Compound; Space group; Case; Method; 1D u_rms (Ge, 298 K, PBEsol) [angstrom]
NbRhGe; Pnma; element: Ge; PBEsol, harmonic; 0.064